Computed values

At the r2SCAN+rVV10 level, PdBa3O4 (space group Immm) shows a V/N of 18.0 Å³ per atom.
At the r2SCAN+rVV10 level, PdRb4 (space group P-3m1) shows an ωp,a of 3.81 eV, a plasma energy along the b direction of 3.81 eV, a c-axis plasma frequency of 1.40 eV and an intraband plasma frequency maximised over crystal directions of 3.81 eV.
According to r2SCAN, Mo2Ta (space group I4/mmm) has a calculated band gap of 0.00 eV.
According to Boltzmann equation in PET-MAD, on a structure that the potential relaxed and DFT didn't, Sc2O3 (space group C2/m) (temperature: 300) has a Tr(κL)/3 at room temperature (BTE, ML interatomic potential) of 8.97 W/m-K, a largest principal value of the lattice thermal conductivity tensor at room temperature (machine learning interatomic potential, phonon BTE) of 11.32 W/m-K, a lowest principal lattice thermal conductivity (LTC) at room temperature from a phonon BTE calculation with a machine learning potential (MLP) of 6.94 W/m-K, a κph anisotropy ratio (max/min, 300 K, MLFF + BTE) of 1.63, a directionally averaged lattice thermal conductivity κL of the isotopically pure crystal at room temperature from the phonon BTE with an ML potential of 8.98 W/m-K and a MLIP-predicted mean relative line width of the phonon modes at room temperature from the Peierls-Boltzmann equation of 2.20 %. In experiments on Sc2O3 (cubic, Ia-3), the thermal conductivity is 18 W/(m K).
According to a model fitted to full electron-phonon transport (PBEsol, on bands fitted to HSE06's), HoNaSe2 (space group R-3m) (carriers: electrons) has an n-type PF_max (averaged over directions, model fitted to full electron-phonon matrix elements) of 11 μW/(cm K²).
According to Boltzmann equation in PET-MAD, on a structure that the potential relaxed and DFT didn't, Sn4Zn4K7Cs3Te17 (space group R3m) (temperature: 300) has a Tr(κL)/3 at room temperature (BTE, ML interatomic potential) of 0.24 W/m-K, a largest principal value of the lattice thermal conductivity tensor at room temperature (machine learning interatomic potential, phonon BTE) of 0.25 W/m-K, a lowest principal lattice thermal conductivity (LTC) at room temperature from a phonon BTE calculation with a machine learning potential (MLP) of 0.24 W/m-K, a κph anisotropy ratio (max/min, 300 K, MLFF + BTE) of 1.06, a directionally averaged lattice thermal conductivity κL of the isotopically pure crystal at room temperature from the phonon BTE with an ML potential of 0.24 W/m-K and a MLIP-predicted mean relative line width of the phonon modes at room temperature from the Peierls-Boltzmann equation of 6.20 %.
At the r2SCAN level, the (112) surface of MnFeNi2B4 (space group Pmm2) shows a surface energy per unit area of 2.28 J/m^2.
According to r2SCAN with independent particles and HSE06's gap, Li12B2P6O16 (space group P21) has a polarization anisotropy of the absorption onset of 1.51 eV, an electronic contribution to the relative permittivity at the independent-particle level of 3.39, a theoretical maximum solar cell efficiency for a film 500 nm thick of 7.4 % and an absorption coefficient at 589 nm of 0.00 per μm.